tetragonal ordered NaBr0.2I0.8 [I4/mmm], Te on the I site (TeI) (site 2 of 2), 1-in-12 replacement | r2SCAN+D4 | total spin moment per cell: 1 μ_B | highest spin magnetic moment among all atomic sites: 0.630 μ_B
tetragonal Cu2InBS4 [I-4], P on the S site (PS), 1-in-20 replacement | r2SCAN+rVV10 | total spin moment per cell: 1 μ_B | highest spin magnetic moment among all atomic sites: 0.170 μ_B
monoclinic AlSeI [C2/m], Te on the I site (TeI), 1-in-12 replacement | rVV10 | total spin moment per cell: 1 μ_B | highest spin magnetic moment among all atomic sites: 0.371 μ_B
cubic TiVRhGa [F-43m], Ru on the Rh site (Ru_{Rh}), 1-in-8 replacement | DFT-r2SCAN | total spin moment per cell: 23.04 μ_B | highest spin magnetic moment among all atomic sites: 2.408 μ_B
orthorhombic Ga2Al5P7 [Imm2], Ni on the Ga site (NiGa), 1-in-4 replacement | LDA+U (remark: doubtful: the moment doesn't fit the electron count, so bands are partly filled on this k-mesh) | total spin moment per cell: 1.666 μ_B | highest spin magnetic moment among all atomic sites: 1.021 μ_B
thortveitite (Sc2Si2O7), Ru on the Sc site (RuSc), 1-in-8 replacement | DFT-r2SCAN | total spin moment per cell: 1 μ_B | highest spin magnetic moment among all atomic sites: 0.734 μ_B
rhombohedral Mg4Zn3O7 [R3m], N on the O site (NO) (site 5 of 7), 14.3% N-doped | DFT-r2SCAN | total spin moment per cell: 0.975 μ_B | highest spin magnetic moment among all atomic sites: 0.628 μ_B
FeF3 [I41/amd], Mg substituting for Fe, 1 in 8 | WC (remark: doubtful: the moment doesn't fit the electron count, so bands are partly filled on this k-mesh) | total spin moment per cell: 4.726 μ_B | highest spin magnetic moment among all atomic sites: 3.965 μ_B
Mn2RuC6N6 [P-31m], neutral H interstitial, 30-atom cell | DFT-PBEsol | total spin moment per cell: 1 μ_B | highest spin magnetic moment among all atomic sites: 4.204 μ_B
corundum-type In2O3 [R-3c], Li on the In site (LiIn), 6.25% Li-doped | vdW-DF-cx | total spin moment per cell: 2 μ_B | highest spin magnetic moment among all atomic sites: 0.182 μ_B
BaZrSiO5 [C2/c], neutral Ba-on-Zr antisite, 32-atom cell | DFT-PBEsol | total spin moment per cell: 2 μ_B | highest spin magnetic moment among all atomic sites: 0.408 μ_B
K3V5O14 [P31m], N substituting for O (site 1 of 4), 1 in 28 | r2SCAN+D3(BJ) | total spin moment per cell: 1 μ_B | highest spin magnetic moment among all atomic sites: 0.654 μ_B